With r2SCAN, we obtain for Cd on the Al site in YAG (Y3Al5O12) (site 16a, first coordination shell 6 × O, average site–O distance 1.92 Å) a no. of unpaired electrons for defect charge 0 of 1 and a no. of unpaired electrons for defect charge -1 of 0.0.

With r2SCAN+rVV10, we obtain for interstitial Cu in Al4Sb3As (P-43m, No. 215) (atomically ordered alloy) (remark: the spin is unsure; a lower state may be missing) a no. of unpaired electrons for defect charge +1 of 0.0, a no. of unpaired electrons for defect charge 0 of 1 and a μ_Cu in the PAW sphere at defect charge state q = 0 of 0.12 μB.

With r2SCAN+rVV10, we obtain for interstitial Ta in Bi3SbTe6 (R-3m) (an ordered alloy) (remark: the spin is unsure; a lower state may be missing) a no. of unpaired electrons for defect charge +5 of 0.0, a no. of unpaired electrons for defect charge +1 of 2 and a μ_Ta in the PAW sphere at defect charge state q = +1 of 0.92 μB.

With r2SCAN+rVV10, we obtain for interstitial Ru in GaSb (remark: the spin is unsure; a lower state may be missing; the guest may have taken a host atom's site) a no. of unpaired electrons for defect charge +2 of 0.0.

With r2SCAN+rVV10, we obtain for Re on the Sb site in rhombohedral Sb2Te3 (R-3m, No. 166) (remark: the spin is unsure) a no. of unpaired electrons for defect charge 0 of 2, a no. of unpaired electrons for defect charge -1 of 1, a μ_Re in the PAW sphere at defect charge state q = 0 of 1.34 μB and a μ_Re in the PAW sphere at defect charge state q = -1 of 0.74 μB.

Calculations on Bi on the Se site in MgZnSe2 (P-4m2, No. 115) (atomically ordered alloy) with r2SCAN+rVV10 (remark: the spin is unsure) yield a no. of unpaired electrons for defect charge +3 of 0.0, a no. of unpaired electrons for defect charge 0 of 1, a no. of unpaired electrons for defect charge -1 of 0.0 and a μ_Bi in the PAW sphere at defect charge state q = 0 of 0.48 μB.

With r2SCAN+rVV10, we obtain for interstitial Pd in Mg3CdTe4 (P-43m) (an ordered alloy) (remark: the spin is unsure; a lower state may be missing) a no. of unpaired electrons for defect charge +1 of 1, a no. of unpaired electrons for defect charge 0 of 0.0 and a μ_Pd in the PAW sphere at defect charge state q = +1 of 0.39 μB.

With r2SCAN, we obtain for Ir on Nb's site in ferroelectric LiNbO3 (R3c) (remark: the spin is unsure) a no. of unpaired electrons for defect charge +4 of 0.0, a no. of unpaired electrons for defect charge +3 of 1, a no. of unpaired electrons for defect charge +2 of 2, a no. of unpaired electrons for defect charge +1 of 3, a no. of unpaired electrons for defect charge 0 of 2 and a no. of unpaired electrons for defect charge -1 of 1.